Computed values

AgCl, film with its surfaces parallel to the (001) planes, thickness ~11 Å, K replacing the outermost Ag atoms
functional: PBE0@PBE
computed bandgap energy: 3.8 eV

cubic AlP
functional: optB88-vdW
computed bandgap energy: 1.6 eV
measured: band gap = 2.45 eV (300 K, indirect)